formula & space group & system & method & D(E) averaged from about 0.4 eV below to about 0.4 eV above E_F [states/eV per atom] \\
\hline
AuHf4Ir & P4/mmm & indium-for-gold substitution, 25% In doping & r²SCAN & 0.540 \\
Ca3InPt8 & R3m & zinc-for-indium substitution, site fraction 1/4 & r²SCAN & 0.441 \\